First-principles data

bare Mo(110) versus amorphous HfO2 with 6.7 F per nm², initial uptake of MoF6 with no inhibitor, precursor at 10 Pa; transition-state theory on optB88-vdW//r²SCAN+rVV10 (no better than guessing on published processes) (remark: r2SCAN+rVV10 missed its lab check on sticking probabilities; first steps on ideal surfaces, not a film's selectivity; one patch of a glass that a learned potential made; the limits are for a further step that takes 1 s or no time; the slab has a lower form; this approach missed its lab check on selectivity; uptake on Mo(110) may be too high); lower limit of log10 of the uptake rate on Mo(110) over that on fluorinated HfO2 (400 °C) 0.0; lower limit of log10 of the uptake rate on Mo(110) over that on fluorinated HfO2 (550 °C) 0.0; upper limit of log10 of the uptake rate on Mo(110) over that on fluorinated HfO2 (400 °C) 1.7; upper limit of log10 of the uptake rate on Mo(110) over that on fluorinated HfO2 (550 °C) 4.3